Simulation summary

Ga3Al2P4As in R3m; DFT (PBEsol); directionally averaged hole effective mass (harmonic mean) 0.236 m0
CuMnPO5 in P-1; DFT (PBEsol); ΔEf -1.7 eV/atom
C4H10F4GeS2 in P2_1/c, at 6 GPa; SevenNet-0+D3(BJ) (machine-learned potential) (remark: without LO-TO splitting); highest phonon wavenumber at q = 0 (without LO–TO splitting) 3200 1/cm
Zr3PtS8 in P-3m1; vdW-DF2; directionally averaged hole effective mass (harmonic mean) 1.321 m0
Nb6MoOs in Pmmm; mBEEF; calculated VBM–CBM gap 0.0 eV
Zr2Se3Te in C2/m, +0.5% uniaxial strain along [010]; r2SCAN+D3(BJ); calculated Eg^dir 0.263 eV
Ti2Se3 in R-3m; DFT (LDA); volume 20 Å^3/atom
Al2InGaSe2S2 in P1; r2SCAN+D3(BJ); average electron effective mass 0.54 m0
Cu2CrSiSe4 in Pmn2_1; DFT (PBEsol); volume 21 Å^3/atom
InCuPbS3 in Cmcm; DFT (r2SCAN); d_max from S to its first coordination shell 2.867 Å
Pt7Cu in Fm-3m, +3% biaxial strain in the (001) plane, other dimensions held; DFT (r2SCAN); DOS within ~0.2 eV of EF 1.324 states/eV per atom; total energy per atom referenced to zero strain 42.11 meV atom⁻¹; average in-plane stress (tensile positive) 13.89 GPa
Si2CN4 in Aea2, -4.5% biaxial strain in the (010) plane; DFT (r2SCAN) (remark: doubtful); directionally averaged hole effective mass (harmonic mean) 1.784 m0